Simulation summary

[rev-vdW-DF2] gaseous Ga2(NHtBu)2Cl4, from the crystal with space group P21/c, 2 formula units per primitive cell: magnitude of the molecular dipole = 0.00 D, lowest harmonic vibrational frequency = 9 cm-1, mean r(Ga–Cl) = 2.165 Å, mean r(Ga–N) = 2.005 Å